Computed values

DFT (r2SCAN) run on MnVO3 (Cmcm) finished: ρ = 4.93 g cm⁻³, signed distance to the hull of all other phases (positive above) = 99 meV atom⁻¹, cohesive energy (E_coh) = 5.59 eV atom⁻¹, DOS(EF) = 0.23 per eV per atom
r2SCAN+rVV10 run on PbTiBr6 (R-3) finished: ρ = 4.78 g cm⁻³, cohesive energy (E_coh) = 3.28 eV atom⁻¹
r2SCAN+U run on Na2UF6 (P-1) finished: ρ = 5.71 g cm⁻³ [measured: Na2UF6 (α, disordered fluorite type, Fm-3m): density = 5.08 g/cm³ (X-ray density, X-ray diffraction)]
DFT (r2SCAN) run on Rb5AgO2(CO3) (Pmm2) finished: ρ = 3.54 g cm⁻³, signed distance to the hull of all other phases (positive above) = 39 meV atom⁻¹, cohesive energy (E_coh) = 3.78 eV atom⁻¹
DFT (r2SCAN) run on orthorhombic lanthanum rhodate finished: ρ = 7.68 g cm⁻³, signed distance to the hull of all other phases (positive above) = -70 meV atom⁻¹, cohesive energy (E_coh) = 5.97 eV atom⁻¹ [measured: density = 7.866 g/cm³ (perovskite, from unit-cell volume)]
r2SCAN+U run on LiV3O6 (P1) finished: ρ = 4.39 g cm⁻³, signed distance to the hull of all other phases (positive above) = 46 meV atom⁻¹
DFT (r2SCAN) run on ordered Rb0.5K0.5Sn (C2/c) finished: ρ = 3.58 g cm⁻³, signed distance to the hull of all other phases (positive above) = 5 meV atom⁻¹, cohesive energy (E_coh) = 2.40 eV atom⁻¹
DFT-PBE run on KBiO2 (C2/c) finished: ρ = 5.72 g cm⁻³, signed distance to the hull of all other phases (positive above) = -38 meV atom⁻¹, cohesive energy (E_coh) = 3.78 eV atom⁻¹
DFT-PBE run on La5Sn3 (P63/mcm) finished: ρ = 6.32 g cm⁻³, signed distance to the hull of all other phases (positive above) = 9 meV atom⁻¹, cohesive energy (E_coh) = 4.53 eV atom⁻¹, DOS(EF) = 1.21 per eV per atom
DFT-PBE run on La3Al (Fm-3m) finished: ρ = 5.95 g cm⁻³, signed distance to the hull of all other phases (positive above) = 171 meV atom⁻¹, cohesive energy (E_coh) = 4.07 eV atom⁻¹, DOS(EF) = 1.64 per eV per atom [measured: La3Al (hexagonal, P63/mmc): density = 5.971 g/cm³ (X-ray density)]
r2SCAN+rVV10 run on TlScTe2 (R-3m) finished: ρ = 6.70 g cm⁻³, signed distance to the hull of all other phases (positive above) = -59 meV atom⁻¹
r2SCAN+U run on CoMnFe2O6 (R3) finished: ρ = 5.40 g cm⁻³, signed distance to the hull of all other phases (positive above) = 27 meV atom⁻¹